Ca/Si co-substituted wurtzite Al0.67Sc0.33N with cation-site fractions of 4.17% Ca and 4.17% Si (stress-free, one quasi-random Al28Sc16Si2Ca2N48 cell, uniform polarization reversal through the layered hexagonal structure) was studied in r2SCAN+rVV10 (remark: this method missed its lab check; real films switch at far lower fields), where its intrinsic coercive field from the path's steepest slope (forward) equals 13.5 MV/cm and its intrinsic coercive field from the path's steepest slope (backward) equals 13.1 MV/cm.